Computed values

Sc3InGa2N6 [C2] by PET-OMat-S+D3(BJ) (machine-learned potential) -> K_0 204 GPa